First-principles data

- ordered SnTe<sub>0.25</sub>S<sub>1.75</sub> in P3m1, +3% biaxial strain parallel to (0001), zero out-of-plane strain: evGW0@r²SCAN calculated minimum direct band gap 1.940 eV
- B<sub>2</sub>S<sub>2</sub>O<sub>9</sub> in C2, at 1.5 GPa: HSE06+D3 calculated minimum direct band gap 9.676 eV, directionally averaged hole effective mass (harmonic mean) 2.364 m0
- HfMo3Se2Te6 in P3m1: rev-vdW-DF2 cell volume per atom 25.1 Å3/atom
- Sn<sub>3</sub>PtS<sub>3</sub>Se<sub>5</sub> in P3m1: r²SCAN+rVV10 directionally averaged hole effective mass (harmonic mean) 1.158 m0
- La2RhPt3Sn4 in P-4m2: BLYP cell volume per atom 24.5 Å3/atom
- LuMn<sub>2</sub>B<sub>6</sub> in Immm: r2SCAN cell volume per atom 8.9 Å3/atom
- Mg3PdGa3Sn2 in P-62m: AM05 (remark: doubtful: it includes the strain energy of another functional's geometry) enthalpy of formation -0.26 eV/atom
- ordered Ba<sub>0.5</sub>Sr<sub>0.5</sub>SbO<sub>3</sub> in Cm: r2SCAN calculated density 6.337 g cm⁻³, average nearest-neighbor distance 2.151 Å, unit cell dimension a 10.24 Å, b 5.919 Å, unit-cell edge length c 5.977 Å, lattice parameter β (conventional cell) 125.2 degrees